First-principles data

Formula & System & Theory & Remark & Result \\
\hline
attack of H3PO4 in water that splits the In–O bond of the anionic indium silicate model cluster [In(OH)3–OSi(OH)3]⁻ & 3 additional explicit waters, etchant concentration 1 mol/L, via initial coordination of the entering group to the metal & ωB97M-V/SMD//B3LYP-D4 & this method missed its lab check; no saddle was found, so a constrained structure stands in for it; includes the metal's uptake of water; the metal may hold too few waters; forms with a further bridge, which can be much lower, were left out & electronic energy of the first transition state relative to the separated reactants (In-O forms) -121.1 kJ/mol \\
the aqueous cleavage of the Si-H bond of Si(OSiH3)2(SiH3)-H (a cluster model of silicon's native oxide) by F⁻ & 3 further explicit waters, etchant at 1 mol/L, associative path & ωB97M-V/SMD//B3LYP-D4 & this method missed its lab check; no saddle was found, so a constrained structure stands in for it & electronic energy of the first transition state relative to the separated reactants (Si-F forms) -18.9 kJ/mol \\
the aqueous cleavage of the Si-C bond of SiF3-CH3 (a cluster model of a low-k organosilicate) by HF2⁻ & 6 further explicit waters, etchant at 1 mol/L, associative path & ωB97M-V/SMD//B3LYP-D4 & this method missed its lab check; no saddle was found, so a constrained structure stands in for it & electronic energy of the first transition state relative to the separated reactants (Si-F forms and H transfer) 7.6 kJ/mol \\
aqueous cleavage of the Ge-Ge bond of GeH2(GeH3)-GeH3 (a cluster model of germanium) by HO2⁻ (keeping its O-O bond) & 3 additional explicit water molecules, 1 M etchant, direct pathway without adduct formation & ωB97M-V/SMD//B3LYP-D4 & this method missed its lab check; no saddle was found, so a constrained structure stands in for it; a structure keeps a stray imaginary mode & electronic energy of the first transition state relative to the separated reactants (Ge-O forms and Ge-Ge breaks) 42.3 kJ/mol \\
aqueous-phase scission of the silicon–oxygen bond in SiF3-OSiF3 (a molecular model for SiO2) by the F⁻ ion & explicit solvation by 3 further H2O, 1 mol dm⁻³ etchant, by an associative mechanism & ωB97M-V/SMD//B3LYP-D4 & this method missed its lab check; no saddle was found, so a constrained structure stands in for it & electronic energy of the first transition state relative to the separated reactants (Si-F forms) -20.7 kJ/mol \\
F⁻-assisted Ge–Si hydrolysis step in the aqueous etching of SiGe (modeled by the GeH2(SiH3)-SiH3 cluster) & 3 additional explicit water molecules, 1 M etchant, direct pathway without adduct formation & ωB97M-V/SMD//B3LYP-D4 & this method missed its lab check; no saddle was found, so a constrained structure stands in for it & electronic energy of the first transition state relative to the separated reactants (Ge-O forms, Ge-Si breaks and H transfer) 127.1 kJ/mol \\
the aqueous cleavage of the Si-O bond of Si(OSiH3)F2-OSiH3 (a cluster model of SiO2) by HO2⁻ (keeping its O-O bond) & 3 further explicit waters, etchant at 1 mol/L, associative path & ωB97M-V/SMD//B3LYP-D4 & this method missed its lab check; no saddle was found, so a constrained structure stands in for it & electronic energy of the first transition state relative to the separated reactants (Si-O forms) -28.5 kJ/mol \\
the aqueous cleavage of the Si-Ge bond of Si(GeH3)2F-GeH3 (a cluster model of SiGe) by HF2⁻ & 3 further explicit waters, etchant at 1 mol/L, associative path & ωB97M-V/SMD//B3LYP-D4 & this method missed its lab check; no saddle was found, so a constrained structure stands in for it & electronic energy of the first transition state relative to the separated reactants (Si-F forms) -16.5 kJ/mol; electronic energy of the second transition state relative to the separated reactants (Si-Ge breaks) -3.5 kJ/mol; electronic energy of the third transition state relative to the separated reactants (Si-F forms and 2 H transfers) 1.2 kJ/mol \\
oxidative attack of aqueous HO2⁻ on the Ge–Si bond of the Ge(SiH3)3–SiH3 cluster model of SiGe & 3 more waters included explicitly, 1 mol dm⁻³ etchant, oxidation proceeds stepwise & ωB97M-V/SMD//B3LYP-D4 & this method missed its lab check; the vibrations don't confirm a saddle & electronic energy of the first transition state relative to the separated reactants (Si-O forms) -24.9 kJ/mol \\
the aqueous cleavage of the Si-F bond of SiH3-F by OH⁻ & 3 further explicit waters, etchant at 1 mol/L, associative path & ωB97M-V/SMD//B3LYP-D4 & this method missed its lab check; no saddle was found, so a constrained structure stands in for it & electronic energy of the first transition state relative to the separated reactants (Si-O forms and H transfer) -16.7 kJ/mol \\
aqueous oxidation of the Si-H bond of Si(NH2)3-H (a cluster model of hydrogen-rich nitride or polysilazane) by H2O2 & 3 more waters included explicitly, 1 mol dm⁻³ etchant, oxidation proceeds stepwise & ωB97M-V/SMD//B3LYP-D4 & this method missed its lab check; the vibrations don't confirm a saddle & electronic energy of the first transition state relative to the separated reactants (Si-O forms) 3.9 kJ/mol \\
oxidative attack by H2O2 on the Si–H bond of SiH2F-H in water & 3 more waters included explicitly, 1 mol dm⁻³ etchant, oxidation proceeds stepwise & ωB97M-V/SMD//B3LYP-D4 & this method missed its lab check; no saddle was found, so a constrained structure stands in for it & electronic energy of the first transition state relative to the separated reactants (Si-O forms) -19.7 kJ/mol \\